DFT results

sapphire (alumina), (C_O + Ca_Al) complex, charge 0, spin 1/2, about C1 symmetry, nucleus: Al with 5 O at 1.77 to 2.20 Å and 1 C at 1.94 Å, 1.94 Å from the atom with the most spin by HSE06 (remark: this charge is never the stable one; the isotropic part lacks core polarization) → isotropic ²⁷Al HFCC 97.7 MHz, ²⁷Al anisotropic hyperfine constant b (A∥ = a + 2b) 10.1 MHz